* chalcopyrite MgSnP₂, carriers: holes: PBEsol, with HSE06's band energies mobility of holes along the most favourable axis, computed using full matrix elements 170 cm²/(V s), basal-plane hole mobility (tetragonal, trigonal or hexagonal crystal) 130 cm²/(V s), μp ∥ c (uniaxial crystal) 170 cm²/(V s), hole mobility weighted by the density-of-states effective mass to the power 3/2 75 cm²/(V s), hole momentum relaxation time 52 fs, magnitude of the Seebeck coefficient at a hole concentration of 10¹⁸ cm⁻³ in that model 420 uV/K
* rock-salt magnesium sulfide (space group Fm3̄m), carriers: holes: PBEsol, with HSE06's band energies mobility of holes along the most favourable axis, computed using full matrix elements 18 cm²/(V s), hole mobility weighted by the density-of-states effective mass to the power 3/2 55 cm²/(V s), hole momentum relaxation time 12 fs, magnitude of the Seebeck coefficient at a hole concentration of 10¹⁸ cm⁻³ in that model 550 uV/K, relative contribution of acoustic modes to the resistivity of holes, to the nearest 5% 15 %, HSE06 valence-band density-of-states mass 2.12 mₑ
* In3AlP4 (space group I-42m), carriers: holes: PBEsol, with HSE06's band energies mobility of holes along the most favourable axis, computed using full matrix elements 160 cm²/(V s), basal-plane hole mobility (tetragonal, trigonal or hexagonal crystal) 160 cm²/(V s), μp ∥ c (uniaxial crystal) 140 cm²/(V s), hole mobility weighted by the density-of-states effective mass to the power 3/2 96 cm²/(V s), hole momentum relaxation time 56 fs, magnitude of the Seebeck coefficient at a hole concentration of 10¹⁸ cm⁻³ in that model 440 uV/K
* MgIn₂SnO₆ (space group R3), carriers: holes: PBEsol, with HSE06's band energies mobility of holes along the most favourable axis, computed using full matrix elements 6 cm²/(V s), basal-plane hole mobility (tetragonal, trigonal or hexagonal crystal) 6 cm²/(V s), μp ∥ c (uniaxial crystal) 6 cm²/(V s), hole mobility weighted by the density-of-states effective mass to the power 3/2 150 cm²/(V s), hole momentum relaxation time 10 fs, magnitude of the Seebeck coefficient at a hole concentration of 10¹⁸ cm⁻³ in that model 720 uV/K
* BaCaSn (space group Pnma): PBEsol, with HSE06's band energies mobility of holes along the most favourable axis, computed using full matrix elements 60 cm²/(V s), magnitude of the Seebeck coefficient at a hole concentration of 10¹⁸ cm⁻³ in that model 520 uV/K, HSE06 valence-band density-of-states mass 1.59 mₑ, n-type weighted mobility μn(md*/m0)^(3/2) 57 cm²/(V s), hole mobility weighted by the density-of-states effective mass to the power 3/2 80 cm²/(V s), μ_amb 68.6 cm²/(V s)
* chalcopyrite copper aluminum diselenide, carriers: holes: PBEsol, with HSE06's band energies mobility of holes along the most favourable axis, computed using full matrix elements 160 cm²/(V s), basal-plane hole mobility (tetragonal, trigonal or hexagonal crystal) 84 cm²/(V s), μp ∥ c (uniaxial crystal) 160 cm²/(V s), hole mobility weighted by the density-of-states effective mass to the power 3/2 75 cm²/(V s), hole momentum relaxation time 52 fs, magnitude of the Seebeck coefficient at a hole concentration of 10¹⁸ cm⁻³ in that model 430 uV/K
* gallium phosphide (GaP), carriers: holes: PBEsol, with HSE06's band energies mobility of holes along the most favourable axis, computed using full matrix elements 260 cm²/(V s), hole mobility weighted by the density-of-states effective mass to the power 3/2 210 cm²/(V s), hole momentum relaxation time 73 fs, magnitude of the Seebeck coefficient at a hole concentration of 10¹⁸ cm⁻³ in that model 430 uV/K, relative contribution of acoustic modes to the resistivity of holes, to the nearest 5% 30 %, HSE06 valence-band density-of-states mass 0.87 mₑ